Task: estimate the r²SCAN+rVV10 result for the reaction Ru(EtCp)2 → C14H17Ru* + H* (by C-H scission; Ru(EtCp)2 = bis(ethylcyclopentadienyl)ruthenium) at a full inhibitor layer of 3-hexyne (bound by hexyne → C6H9* + ½ H2; 3.2 per nm²) on bare Ru(0001) (1.57 nm² cell) (remark: an unconfirmed saddle).
Answer: transition-state C–H distance (reacting atoms) 1.52 Å, transition-state H–Ru distance (reacting atoms) 2.63 Å and transition-state C–Ru distance (reacting atoms) 2.28 Å

Q: What does r²SCAN+rVV10 give for the reaction Ta(NMe2)5 → C10H29N5Ta* + H* (by C-H scission; Ta(NMe2)5 = pentakis(dimethylamido)tantalum) at a full inhibitor layer of acetylacetone (enol) (bound by Hacac → C5H7O2* + ½ H2; 2.7 per nm²), less one molecule per cell, on clean Cu(111) (cell footprint 1.48 nm²) (remark: an unconfirmed saddle; the inhibitors move aside, over an unknown barrier)?
A: The transition-state C–H distance (reacting atoms) is 1.75 Å, the transition-state H–Cu distance (reacting atoms) is 1.85 Å and the transition-state C–Cu distance (reacting atoms) is 3.03 Å.

Task: estimate the r²SCAN+rVV10 result for the reaction Ru(EtCp)2 → C14H17Ru* + H* (by C-H scission; Ru(EtCp)2 = bis(ethylcyclopentadienyl)ruthenium) at a full inhibitor layer of butanethiol (bound by BuSH → C4H9* + S* + ½ H2; 2.7 per nm²), less one molecule per cell, on clean W(110) (cell footprint 1.48 nm²).
Answer: transition-state C–H distance (reacting atoms) 1.58 Å, transition-state H–W distance (reacting atoms) 1.83 Å and transition-state C–W distance (reacting atoms) 2.24 Å